Relaxed structures from a DFT study of Ga on Si's site next to interstitial Cr in Si (Fd-3m)

They can include metastable forms and reference structures, such as a clean host or a free molecule. Learned potentials proposed many of the starting structures, and made any amorphous part.

A periodic cell (CrGaSi255, charge +1, net moment 4 μB), relaxed in HSE06:
257
Lattice="-10.8781 10.8781 10.8781 10.8781 -10.8781 10.8781 10.8781 10.8781 -10.8781" pbc="T T T"
Si 8.161 10.873 -8.153
Si 14.948 6.804 -6.799
Si 6.801 9.516 -6.796
Si 12.231 9.521 -6.801
Si 10.875 5.439 -5.439
Si 8.162 8.16 -5.44
Si 13.587 8.16 -5.44
Si 5.446 10.883 -5.439
Si 6.805 6.802 -4.082
Si 12.231 6.799 -4.079
Si 4.094 9.522 -4.075
Si 9.518 9.521 -4.079
Si 6.803 12.242 -4.077
Si 4.082 14.96 -4.078
Si 2.745 5.429 -2.71
Si 8.162 5.444 -2.725
Si 13.583 5.436 -2.717
Si 5.45 8.161 -2.718
Si 10.875 8.159 -2.719
Si 2.735 10.891 -2.726
Si 8.16 10.882 -2.718
Si 5.444 13.603 -2.719
Si 2.721 16.316 -2.718
Si 9.516 1.356 -1.357
Si 1.374 4.078 -1.359
Si 6.803 4.089 -1.369
Si 12.229 4.076 -1.357
Si 4.097 6.802 -1.356
Si 9.518 6.8 -1.358
Si 6.805 9.522 -1.356
Si 12.234 9.517 -1.361
Si 4.088 12.246 -1.354
Si 1.359 14.957 -1.36
Si 17.624 4.018 -1.298
Si 14.928 6.798 -1.346
Si 1.432 9.564 -1.282
Si 10.878 -0.004 0.004
Si 2.726 2.716 0.003
Si 8.16 2.734 -0.015
Si 13.593 2.719 0
Si 19.042 2.697 0.023
Si 0.011 5.433 -0.007
Si 5.447 5.438 0.003
Si 10.874 5.438 0.004
Si 16.295 5.447 0.016
Si 2.755 8.148 0.033
Si 8.16 8.159 0.003
Si 13.58 8.158 0.012
Si -0.007 10.894 0.016
Si 5.443 10.879 0.002
Si 10.875 10.875 -0.003
Si 2.719 13.601 0
Si 2.701 19.035 -0.015
Si 6.791 1.388 1.332
Si 9.512 -1.36 1.364
Si 20.395 -1.359 1.357
Si 17.672 1.346 1.373
Si 1.354 1.363 1.357
Si 12.236 1.359 1.361
Si 4.079 4.085 1.359
Si 9.516 4.077 1.363
Si 14.946 4.075 1.37
Si 1.358 6.801 1.364
Si 6.804 6.8 1.364
Si 12.227 6.797 1.369
Si -1.36 9.516 1.36
Si 4.099 9.524 1.38
Si 9.518 9.52 1.363
Si 1.364 12.247 1.369
Si 6.799 12.241 1.363
Si 4.078 14.962 1.362
Si 1.355 17.676 1.357
Si 10.892 -2.711 2.724
Si 2.71 0.004 2.716
Si 8.151 0.04 2.681
Si 13.607 0.006 2.714
Si -0.001 2.724 2.718
Si 5.435 2.725 2.718
Si 10.878 2.717 2.723
Si 16.318 2.72 2.723
Si -2.72 5.441 2.721
Si 2.717 5.439 2.721
Si 8.159 5.437 2.723
Si 13.591 5.439 2.726
Si -0.002 8.159 2.722
Si 5.449 8.156 2.731
Si 10.872 8.158 2.726
Si 2.72 10.878 2.724
Si 8.156 10.879 2.721
Si -0.003 13.601 2.723
Si 5.433 13.597 2.719
Si -2.718 16.316 2.717
Si 2.714 16.318 2.72
Si -0.002 19.038 2.716
Si 6.694 -1.251 3.971
Si 12.254 -1.353 4.074
Si -1.362 1.363 4.078
Si 4.049 1.387 4.074
Si 9.513 1.357 4.079
Si 14.96 1.361 4.083
Si -4.079 4.081 4.08
Si 1.349 4.09 4.08
Si 6.796 4.08 4.08
Si 12.235 4.077 4.084
Si -1.362 6.8 4.081
Si 4.078 6.799 4.081
Si 9.516 6.797 4.085
Si -4.075 9.511 4.079
Si 1.359 9.518 4.081
Si 6.803 9.519 4.087
Si 12.238 9.516 4.08
Si -1.36 12.234 4.078
Si 4.076 12.239 4.083
Si -4.073 14.954 4.076
Si 1.356 14.959 4.081
Si 6.783 14.962 4.082
Si -1.36 17.677 4.077
Ga 7.979 -2.62 5.347
Si 13.623 -2.705 5.424
Si -0.002 0.004 5.438
Si 5.397 0.034 5.433
Si 10.894 0 5.432
Si -2.718 2.723 5.439
Si 2.701 2.735 5.441
Si 8.158 2.72 5.438
Si 13.602 2.723 5.44
Si -5.439 5.44 5.439
Si -0.005 5.445 5.442
Si 5.436 5.437 5.44
Si 10.878 5.438 5.442
Si -2.721 8.155 5.441
Si 2.72 8.159 5.44
Si 8.157 8.156 5.443
Si -5.428 10.866 5.442
Si -0.007 10.871 5.439
Si 5.439 10.88 5.439
Si 10.876 10.875 5.439
Si -2.718 13.594 5.438
Si 2.702 13.585 5.44
Si 8.148 13.603 5.428
Si -5.428 16.316 5.437
Si 5.404 16.296 5.444
Cr 9.476 -4.011 6.73
Si 6.723 -4.113 6.829
Si 12.296 -4.076 6.796
Si 4.07 -1.36 6.794
Si 9.58 -1.35 6.831
Si 1.355 1.363 6.8
Si 6.8 1.353 6.789
Si 12.24 1.366 6.799
Si -1.361 4.082 6.801
Si 4.079 4.077 6.799
Si 9.516 4.079 6.799
Si -4.081 6.798 6.801
Si 1.361 6.799 6.801
Si 6.796 6.797 6.8
Si 12.24 6.797 6.799
Si -6.799 9.516 6.799
Si -1.362 9.513 6.801
Si 4.079 9.519 6.8
Si 9.516 9.516 6.797
Si -4.074 12.233 6.798
Si 1.349 12.228 6.801
Si 6.8 12.238 6.802
Si 4.05 14.943 6.8
Si -6.781 14.953 6.796
Si -1.36 14.955 6.798
Si 10.89 -8.154 8.164
Si 8.074 -5.506 8.222
Si 5.405 -2.725 8.178
Si 10.986 -2.658 8.228
Si 2.715 0 8.157
Si 8.156 -0.014 8.157
Si -0.003 2.722 8.161
Si 5.442 2.713 8.156
Si 10.876 2.72 8.157
Si -2.721 5.44 8.16
Si 2.72 5.438 8.16
Si 8.157 5.438 8.158
Si -5.441 8.157 8.161
Si -0.001 8.156 8.16
Si 5.439 8.158 8.158
Si 10.873 8.156 8.153
Si -8.161 10.876 8.159
Si -2.719 10.874 8.161
Si 2.712 10.872 8.159
Si 8.158 10.876 8.157
Si -5.43 13.594 8.159
Si -0.004 13.593 8.16
Si 5.417 13.582 8.151
Si 9.515 -4.082 9.522
Si 6.783 -1.362 9.512
Si -1.36 1.363 9.522
Si 4.078 1.358 9.514
Si 9.515 1.358 9.513
Si -4.078 4.084 9.523
Si 1.358 4.08 9.519
Si 6.799 4.076 9.514
Si -6.799 6.799 9.521
Si -1.362 6.799 9.52
Si 4.081 6.797 9.517
Si 9.517 6.797 9.516
Si -4.082 9.518 9.519
Si 1.356 9.514 9.521
Si 6.799 9.517 9.517
Si 12.227 9.517 9.508
Si -6.799 12.238 9.513
Si 4.068 12.227 9.523
Si 9.516 12.238 9.514
Si 8.148 -2.709 10.87
Si 5.433 0.001 10.878
Si -2.721 2.722 10.882
Si 2.719 2.719 10.875
Si 8.157 2.717 10.877
Si -5.436 5.442 10.885
Si -0.002 5.441 10.879
Si 5.443 5.439 10.873
Si 10.876 5.438 10.876
Si -2.72 8.16 10.879
Si 2.723 8.158 10.877
Si 8.16 8.158 10.875
Si -5.443 10.88 10.873
Si 5.439 10.875 10.877
Si 9.516 -6.794 12.237
Si 6.8 -4.082 12.236
Si 4.077 -1.364 12.236
Si 1.364 1.351 12.229
Si 6.799 1.357 12.235
Si -1.363 4.085 12.242
Si 4.087 4.074 12.23
Si 9.518 4.077 12.235
Si -4.078 6.808 12.246
Si 1.361 6.8 12.235
Si 6.803 6.797 12.234
Si -6.829 9.524 12.211
Si 4.082 9.516 12.237
Si 5.439 -2.72 13.596
Si 2.72 -0.004 13.598
Si 8.156 -0.002 13.597
Si -0.007 2.703 13.583
Si 5.443 2.717 13.597
Si -2.723 5.441 13.615
Si 2.735 5.446 13.585
Si -5.481 8.165 13.564
Si 5.446 8.159 13.593
Si 1.434 4 14.913
Si 4.08 -4.081 14.956
Si 4.1 1.339 14.952
Si -1.36 1.358 14.96
Si -1.298 6.763 14.953
Si 4.094 6.795 14.954
Si 2.72 -2.721 16.317
Si 2.756 2.685 16.329
Si 0.108 5.366 16.258
Si 1.359 1.354 17.675
Si -1.364 4.072 17.679
Si -0.001 0.001 21.752

A periodic cell (CrGaSi255, net moment 5 μB), relaxed in HSE06:
257
Lattice="-10.8781 10.8781 10.8781 10.8781 -10.8781 10.8781 10.8781 10.8781 -10.8781" pbc="T T T"
Si 9.518 9.518 -9.518
Si 10.877 8.158 -8.159
Si 8.158 10.876 -8.158
Si 9.517 6.803 -6.796
Si 6.797 9.518 -6.798
Si 9.517 12.23 -6.79
Si 5.437 5.442 -5.437
Si 10.876 5.439 -5.44
Si 8.157 8.16 -5.438
Si 13.595 8.158 -5.439
Si 5.438 10.879 -5.439
Si 10.879 10.874 -5.435
Si 9.517 4.079 -4.079
Si 6.798 6.8 -4.078
Si 12.235 6.799 -4.081
Si 4.078 9.519 -4.08
Si 9.517 9.518 -4.079
Si 6.797 12.238 -4.079
Si 4.094 14.973 -4.08
Si 10.876 2.719 -2.72
Si 2.733 5.431 -2.723
Si 8.157 5.439 -2.72
Si 13.593 5.439 -2.721
Si 5.438 8.159 -2.72
Si 10.877 8.161 -2.722
Si 8.157 10.877 -2.721
Si 5.438 13.597 -2.72
Si 2.719 16.317 -2.72
Si 9.518 1.359 -1.358
Si 1.378 4.063 -1.364
Si 6.8 4.078 -1.359
Si 12.236 4.08 -1.361
Si 17.672 4.077 -1.355
Si 4.082 6.797 -1.358
Si 9.516 6.804 -1.365
Si 14.954 6.794 -1.355
Si 6.798 9.517 -1.361
Si 4.076 12.235 -1.363
Si 9.518 12.235 -1.364
Si 6.798 14.956 -1.361
Si 4.077 17.677 -1.361
Si 1.367 9.508 -1.349
Si 0 -0.002 0.001
Si 5.442 -0.002 0.001
Si 10.878 0 0.001
Si 2.729 2.709 0.004
Si 8.158 2.719 0.001
Si 13.598 2.72 -0.004
Si 19.038 2.715 0
Si 5.441 5.438 0.001
Si 10.877 5.449 -0.01
Si 16.315 5.437 0.002
Si 2.733 8.162 0.008
Si 8.157 8.159 0
Si 13.593 8.16 0
Si 5.437 10.876 -0.003
Si 2.717 13.595 -0.004
Si 8.158 13.592 -0.006
Si 5.438 16.316 -0.003
Si 2.714 19.037 -0.006
Si 0.047 5.379 0.061
Si 9.518 4.095 1.344
Si 9.518 -1.359 1.361
Si 1.361 1.355 1.362
Si 6.802 1.356 1.363
Si 12.24 1.362 1.356
Si 17.678 1.358 1.359
Si -1.365 4.055 1.384
Si 4.084 4.077 1.362
Si 14.956 4.078 1.361
Si 1.378 6.804 1.376
Si 6.8 6.798 1.361
Si 12.236 6.8 1.359
Si -1.354 9.525 1.36
Si 4.088 9.517 1.367
Si 9.517 9.518 1.36
Si 1.358 12.237 1.358
Si 6.799 12.232 1.353
Si -1.362 14.966 1.367
Si 4.077 14.955 1.355
Si 1.353 17.677 1.353
Si 10.875 -2.717 2.725
Si 16.316 -2.719 2.72
Si 2.721 -0.002 2.72
Si 8.161 -0.002 2.725
Si 13.621 0.002 2.696
Si 0.003 2.704 2.735
Si 5.442 2.717 2.722
Si 10.879 2.744 2.695
Si 16.321 2.721 2.719
Si -2.718 5.439 2.724
Si 2.729 5.435 2.73
Si 8.159 5.438 2.72
Si 13.598 5.443 2.719
Si 0 8.158 2.722
Si 5.445 8.158 2.725
Si 10.876 8.159 2.72
Si -2.721 10.878 2.722
Si 2.718 10.876 2.717
Si 8.158 10.878 2.719
Si -0.003 13.597 2.717
Si 5.435 13.587 2.709
Si -2.72 16.323 2.725
Si 2.709 16.313 2.709
Si 12.268 -1.351 4.049
Si 9.527 1.391 4.049
Si 14.954 -4.076 4.083
Si 1.359 -1.36 4.079
Si 6.787 -1.37 4.072
Si 4.081 1.358 4.081
Si 14.961 1.363 4.077
Si -4.078 4.08 4.081
Si 1.361 4.077 4.084
Si 6.802 4.076 4.083
Si 12.24 4.084 4.077
Si -1.359 6.799 4.082
Si 4.085 6.799 4.085
Si 9.518 6.798 4.08
Si -4.079 9.52 4.082
Si 1.36 9.518 4.08
Si 6.802 9.518 4.082
Si 12.229 9.517 4.088
Si -1.361 12.239 4.08
Si 4.077 12.234 4.078
Si 6.803 14.941 4.06
Si -4.079 14.964 4.085
Si 1.355 14.955 4.078
Si 4.063 17.682 4.06
Si 10.968 0.09 5.349
Si 10.879 -5.433 5.438
Si 8.137 -2.74 5.408
Si 13.592 -2.717 5.442
Si 5.445 0.001 5.438
Si -2.72 2.719 5.441
Si 2.721 2.719 5.441
Si 8.161 2.714 5.441
Si 13.621 2.744 5.437
Si -5.429 5.449 5.44
Si 0 5.439 5.441
Si 5.442 5.438 5.442
Si 10.878 5.438 5.439
Si -2.718 8.161 5.44
Si 2.72 8.158 5.44
Si 8.16 8.157 5.441
Si -5.44 10.879 5.441
Si -0.004 10.874 5.438
Si 5.438 10.876 5.439
Si 10.874 10.879 5.443
Si -2.72 13.598 5.44
Si 2.704 13.582 5.435
Si 8.157 13.596 5.439
Si 5.378 16.257 5.392
Si 6.725 -4.153 6.722
Ga 9.623 -1.254 6.693
Si 12.245 -4.09 6.809
Si 4.078 -1.353 6.792
Si 1.359 1.36 6.799
Si 6.787 1.367 6.809
Si 12.268 1.391 6.79
Si -1.361 4.079 6.8
Si 4.072 4.088 6.8
Si 9.518 4.078 6.799
Si -4.074 6.804 6.8
Si 1.356 6.803 6.799
Si 6.8 6.798 6.8
Si 12.237 6.798 6.799
Si -6.799 9.518 6.8
Si -1.36 9.518 6.8
Si 4.079 9.518 6.799
Si 9.518 9.517 6.799
Si -4.076 12.235 6.799
Si 1.351 12.23 6.8
Si 6.799 12.236 6.798
Si -6.79 14.95 6.8
Si 4.054 14.933 6.803
Cr 8.178 -2.701 8.139
Si 10.878 -8.161 8.16
Si 8.158 -5.457 8.159
Si 5.421 -2.72 8.159
Si 10.909 -2.74 8.179
Si 2.717 0 8.159
Si 8.138 0.031 8.179
Si 13.592 -0.002 8.156
Si -0.001 2.72 8.159
Si 5.431 2.733 8.156
Si 10.875 2.715 8.156
Si -2.72 5.439 8.159
Si 2.714 5.445 8.159
Si 8.159 5.438 8.158
Si -5.439 8.159 8.159
Si -0.002 8.16 8.16
Si 5.439 8.158 8.158
Si 10.876 8.157 8.157
Si -8.159 10.878 8.159
Si -2.719 10.877 8.16
Si 2.718 10.876 8.159
Si 8.161 10.877 8.156
Si -5.434 13.593 8.159
Si 5.439 13.593 8.157
Si 1.357 -1.358 9.518
Si 4.063 1.378 9.514
Si 9.508 1.367 9.529
Si 1.354 4.086 9.518
Si 6.797 4.082 9.52
Si 12.234 4.076 9.515
Si -1.362 6.8 9.519
Si 4.077 6.8 9.519
Si 9.517 6.798 9.517
Si -4.079 9.517 9.519
Si 1.359 9.518 9.52
Si 6.804 9.517 9.513
Si 12.234 9.518 9.515
Si -6.793 12.232 9.518
Si 4.079 12.236 9.517
Si 9.595 -4.153 9.592
Si 6.725 -1.283 9.592
Si 8.158 -2.72 10.896
Si -0.002 0 10.879
Si 5.379 0.047 10.938
Si 10.879 0.001 10.872
Si 2.709 2.73 10.882
Si 8.161 2.733 10.886
Si -0.003 5.442 10.879
Si 5.438 5.442 10.879
Si 10.875 5.438 10.875
Si -2.72 8.159 10.879
Si 2.719 8.159 10.879
Si 8.158 8.158 10.878
Si 5.449 10.878 10.868
Si 6.794 -4.084 12.241
Si 1.355 1.361 12.24
Si -1.361 4.072 12.229
Si 4.077 4.084 12.24
Si -4.081 6.797 12.235
Si 1.356 6.802 12.241
Si 6.798 6.8 12.24
Si -6.807 9.517 12.229
Si 4.094 9.519 12.223
Si 4.054 -1.364 12.262
Si 6.803 1.378 12.254
Si 5.439 -2.718 13.602
Si 2.704 0.004 13.613
Si -0.003 2.722 13.598
Si 5.435 2.73 13.608
Si -2.717 5.431 13.584
Si 2.717 5.443 13.6
Si -5.447 8.162 13.584
Si 4.079 -4.078 14.959
Si -1.361 1.359 14.957
Si 4.077 1.361 14.962
Si 1.358 4.081 14.959
Si -1.37 6.788 14.95
Si 2.718 -2.719 16.319
Si 2.718 2.722 16.319
Si 1.36 1.359 17.677
Si -1.354 4.079 17.671
Si -1.359 1.357 20.396

A periodic cell (CrGaSi255, charge +1, net moment 4 μB), relaxed in DD-r2SCAN (8.5% exact exchange):
257
Lattice="-10.8755 10.8755 10.8755 10.8755 -10.8755 10.8755 10.8755 10.8755 -10.8755" pbc="T T T"
Si 10.873 8.158 -8.16
Si 8.158 10.871 -8.152
Si 14.945 6.802 -6.797
Si 6.799 9.514 -6.795
Si 12.228 9.519 -6.8
Si 10.872 5.438 -5.438
Si 8.159 8.158 -5.439
Si 13.584 8.158 -5.439
Si 5.444 10.88 -5.439
Si 6.802 6.8 -4.081
Si 12.228 6.798 -4.079
Si 4.091 9.52 -4.075
Si 9.515 9.52 -4.079
Si 6.8 12.239 -4.077
Si 4.08 14.956 -4.077
Si 5.445 2.717 -2.719
Si 2.74 5.43 -2.712
Si 8.159 5.443 -2.724
Si 13.58 5.436 -2.717
Si 5.447 8.16 -2.718
Si 10.872 8.158 -2.719
Si 2.733 10.888 -2.726
Si 8.157 10.88 -2.718
Si 5.441 13.6 -2.719
Si 2.719 16.313 -2.718
Si 9.514 1.357 -1.358
Si 1.372 4.078 -1.36
Si 6.8 4.088 -1.369
Si 12.226 4.076 -1.357
Si 4.093 6.801 -1.357
Si 9.515 6.799 -1.358
Si 6.802 9.52 -1.357
Si 12.231 9.516 -1.361
Si 4.085 12.243 -1.354
Si 17.622 4.022 -1.302
Si 14.927 6.797 -1.348
Si 1.427 9.559 -1.286
Si 10.875 -0.003 0.003
Si 2.724 2.716 0.003
Si 8.157 2.733 -0.014
Si 13.589 2.72 -0.001
Si 19.036 2.699 0.02
Si 0.011 5.433 -0.007
Si 5.444 5.438 0.002
Si 10.871 5.437 0.004
Si 16.292 5.446 0.014
Si 2.752 8.147 0.031
Si 8.157 8.158 0.002
Si 13.578 8.157 0.01
Si -0.008 10.891 0.015
Si 5.441 10.877 0.002
Si 10.872 10.873 -0.003
Si 2.718 13.599 0
Si 2.702 19.031 -0.014
Si 6.789 1.386 1.333
Si 9.51 -1.358 1.363
Si 20.389 -1.358 1.356
Si 17.667 1.348 1.371
Si 1.353 1.363 1.356
Si 12.233 1.36 1.359
Si 4.077 4.085 1.358
Si 9.514 4.077 1.362
Si 14.943 4.075 1.369
Si 1.357 6.8 1.363
Si 6.801 6.799 1.363
Si 12.224 6.796 1.367
Si -1.36 9.514 1.36
Si 4.096 9.522 1.378
Si 9.515 9.518 1.362
Si 1.363 12.244 1.368
Si 6.796 12.238 1.362
Si 4.076 14.959 1.361
Si 1.354 17.673 1.357
Si 10.889 -2.709 2.722
Si 2.709 0.004 2.715
Si 8.148 0.037 2.683
Si 13.604 0.008 2.712
Si -0.001 2.724 2.716
Si 5.433 2.725 2.717
Si 10.875 2.717 2.722
Si 16.313 2.721 2.721
Si -2.719 5.441 2.719
Si 2.716 5.438 2.72
Si 8.157 5.437 2.722
Si 13.587 5.439 2.724
Si -0.003 8.157 2.721
Si 5.446 8.155 2.729
Si 10.869 8.157 2.725
Si 2.718 10.876 2.723
Si 8.153 10.877 2.72
Si -0.004 13.598 2.721
Si 5.431 13.594 2.717
Si 2.713 16.315 2.719
Si 6.703 -1.261 3.98
Si 12.251 -1.351 4.071
Si -1.362 1.364 4.077
Si 4.051 1.384 4.073
Si 9.51 1.357 4.077
Si 14.956 1.362 4.081
Si -4.079 4.08 4.079
Si 1.349 4.088 4.079
Si 6.794 4.079 4.078
Si 12.231 4.077 4.082
Si -1.362 6.799 4.08
Si 4.077 6.798 4.08
Si 9.513 6.796 4.083
Si -4.075 9.51 4.077
Si 1.358 9.516 4.08
Si 6.8 9.517 4.085
Si 12.234 9.515 4.078
Si -1.36 12.232 4.076
Si 4.075 12.237 4.082
Si -4.073 14.951 4.075
Si 1.355 14.956 4.079
Si 6.78 14.959 4.08
Si -1.36 17.673 4.075
Ga 7.989 -2.625 5.349
Si 13.616 -2.705 5.424
Si -0.003 0.004 5.436
Si 5.399 0.031 5.432
Si 10.89 0 5.429
Si -2.718 2.723 5.437
Si 2.702 2.733 5.439
Si 8.156 2.719 5.436
Si 13.598 2.722 5.438
Si -5.438 5.44 5.437
Si -0.005 5.444 5.44
Si 5.435 5.437 5.438
Si 10.874 5.437 5.44
Si -2.721 8.154 5.439
Si 2.718 8.157 5.438
Si 8.155 8.155 5.441
Si -5.429 10.865 5.44
Si -0.007 10.87 5.438
Si 5.437 10.878 5.437
Si 10.873 10.873 5.437
Si -2.718 13.592 5.436
Si 2.702 13.584 5.438
Si 8.145 13.601 5.427
Si -5.428 16.313 5.435
Si 5.406 16.296 5.443
Cr 9.479 -4.016 6.734
Si 6.73 -4.106 6.823
Si 12.285 -4.073 6.793
Si 4.069 -1.359 6.792
Si 9.573 -1.351 6.825
Si 1.354 1.363 6.797
Si 6.798 1.353 6.787
Si 12.237 1.365 6.797
Si -1.361 4.082 6.798
Si 4.077 4.077 6.797
Si 9.513 4.078 6.796
Si -4.081 6.797 6.799
Si 1.36 6.798 6.798
Si 6.794 6.796 6.797
Si 12.236 6.797 6.797
Si -6.798 9.515 6.797
Si -1.363 9.512 6.798
Si 4.078 9.517 6.798
Si 9.513 9.515 6.795
Si -4.075 12.232 6.796
Si 1.349 12.227 6.798
Si 6.797 12.236 6.799
Si 4.051 14.942 6.798
Si -6.782 14.951 6.794
Si -1.361 14.953 6.796
Si 5.416 13.581 8.148
Si 10.886 -8.151 8.161
Si 8.076 -5.5 8.217
Si 5.407 -2.724 8.173
Si 10.975 -2.658 8.222
Si 2.714 0 8.155
Si 8.152 -0.014 8.153
Si -0.003 2.722 8.158
Si 5.44 2.714 8.153
Si 10.873 2.719 8.154
Si -2.721 5.439 8.158
Si 2.719 5.438 8.157
Si 8.155 5.437 8.155
Si -5.44 8.156 8.158
Si -0.001 8.155 8.157
Si 5.437 8.157 8.155
Si 10.871 8.155 8.151
Si -2.719 10.873 8.158
Si 2.712 10.87 8.156
Si 8.156 10.875 8.154
Si -0.005 13.591 8.157
Si 9.511 -4.08 9.52
Si 6.781 -1.361 9.509
Si -1.36 1.364 9.519
Si 4.076 1.359 9.511
Si 9.513 1.358 9.51
Si -4.078 4.083 9.52
Si 1.357 4.08 9.516
Si 6.797 4.075 9.512
Si 12.233 4.079 9.515
Si -6.798 6.798 9.518
Si -1.362 6.798 9.517
Si 4.079 6.796 9.514
Si 9.514 6.796 9.513
Si -4.081 9.516 9.516
Si 1.356 9.513 9.518
Si 6.797 9.516 9.514
Si 12.224 9.516 9.506
Si -6.798 12.236 9.51
Si 4.068 12.226 9.52
Si 8.145 -2.708 10.868
Si 5.431 0.002 10.875
Si -2.721 2.722 10.879
Si 2.718 2.719 10.871
Si 8.154 2.717 10.873
Si -5.436 5.441 10.881
Si -0.003 5.44 10.876
Si 5.441 5.438 10.871
Si 10.872 5.437 10.873
Si -2.72 8.158 10.876
Si 2.722 8.157 10.873
Si 8.157 8.157 10.872
Si -5.442 10.878 10.87
Si 5.438 10.873 10.874
Si 9.513 -6.792 12.233
Si 6.798 -4.08 12.233
Si 4.075 -1.362 12.233
Si 1.363 1.351 12.226
Si 6.796 1.357 12.231
Si -1.363 4.085 12.238
Si 4.085 4.073 12.227
Si 9.515 4.076 12.231
Si -4.078 6.808 12.242
Si 1.36 6.798 12.231
Si 6.8 6.796 12.231
Si -6.825 9.522 12.21
Si 4.081 9.514 12.233
Si 5.437 -2.718 13.592
Si 2.719 -0.004 13.594
Si 8.153 -0.001 13.593
Si -0.008 2.704 13.58
Si 5.441 2.717 13.593
Si -2.724 5.441 13.611
Si 2.733 5.445 13.582
Si 8.158 5.437 13.591
Si -5.477 8.163 13.563
Si 5.444 8.158 13.59
Si 4.097 1.341 14.948
Si 1.428 4.004 14.911
Si -1.302 6.767 14.948
Si 4.091 6.795 14.95
Si 4.078 -4.079 14.952
Si -1.36 1.358 14.956
Si 2.719 -2.719 16.313
Si 2.752 2.688 16.324
Si 0.1 5.37 16.254
Si 1.358 1.355 17.67
Si -1.364 4.072 17.674
Si 2.716 -0.001 19.032
Si -1.363 1.36 20.387
Si -0.001 0.002 21.746
